Si<sub>3</sub>Ge<sub>3</sub>N<sub>8</sub> [Pm, no. 6], neutral silicon on the germanium site (site 2 of 3), 28-atom simulation cell / HSE06@PBE / theoretical widest DOS gap near the Fermi level E<sub>F</sub>: 4.584 eV / theoretical energy gap between occupied and unoccupied states: 4.584 eV
MnP-type WP [Pnma], (001) surface, 6.2 Å film / DFT-r2SCAN / specific surface energy: 2.34 J/m2
intermetallic Hf<sub>4</sub>ZnSn [C2/m, no. 12] / PET-OMat-S (machine-learned potential) / compression modulus: 105 GPa
WMoSi4 [Cmmm], (010) surface, 15.6 Å film / DFT-PBEsol / specific surface energy: 2.73 J/m2